DFT results

* Na3FePtO5 (C2/m): r2SCAN+U (remark: the magnetic order is undecided) net magnetization 0.50 μ_B/atom
* MnBe2 (Fd-3m): DFT-PBE net magnetization 0.00 μ_B/atom
* tetragonal PdRb₄Br₂ (#123): r2SCAN+rVV10 net magnetization 0.08 μ_B/atom
* LiCa2VN3 (C2/m): r2SCAN+rVV10 net magnetization 0.00 μ_B/atom
* CsCu3TiSe4 (P21/m): DFT (r2SCAN) net magnetization 0.00 μ_B/atom
* rhombohedral U₂La₂RaO₁₀ (#166): DFT (r2SCAN) net magnetization 0.00 μ_B/atom
* LiAsO3 (C2/c): r2SCAN+D4 net magnetization 0.00 μ_B/atom
* orthorhombic TiRbF₄ (#63): r2SCAN+U net magnetization 0.00 μ_B/atom
* hexagonal Hg₂Rb (#191): DFT (r2SCAN) net magnetization 0.00 μ_B/atom
* tetragonal Ir₂K₃O₇ (#139): DFT (r2SCAN) net magnetization 0.00 μ_B/atom
* hexagonal Mn₂SbTe (#187): DFT (r2SCAN) (remark: the magnetic order is undecided) net magnetization 0.00 μ_B/atom
* tetragonal MgAc₂S₄ (#122): DFT (r2SCAN) net magnetization 0.00 μ_B/atom
* NaCuFe4O8 (R3m): DFT (r2SCAN) net magnetization 0.86 μ_B/atom
* cubic titanium monohydride (#225): DFT (r2SCAN) net magnetization 0.00 μ_B/atom
* orthorhombic calcium metaplumbate: r2SCANh net magnetization 0.00 μ_B/atom
* rhombohedral silver orthovanadate (#161): DFT (r2SCAN) net magnetization 0.00 μ_B/atom
* hexagonal tantalum carbide (#194): DFT (r2SCAN) net magnetization 0.00 μ_B/atom
* rhombohedral lithium phosphide (#166): LAK net magnetization 0.00 μ_B/atom
* orthorhombic ThBC (#63): rev-vdW-DF2 net magnetization 0.00 μ_B/atom
* trigonal Lu₃CN (#156): hybrid DFT (HSE06) net magnetization 0.00 μ_B/atom
* monoclinic potassium hexaiodotechnetate(IV) (#14): DFT (r2SCAN) net magnetization 0.00 μ_B/atom
* orthorhombic Lu₃AsTe₂Cl₂ (#65): DFT (r2SCAN) net magnetization 0.00 μ_B/atom
* rhombohedral silver hexafluorotantalate (#148): r2SCAN+U net magnetization 0.00 μ_B/atom
* rhombohedral RuCrSr₂O₆ (#148): r2SCAN+rVV10 net magnetization 0.00 μ_B/atom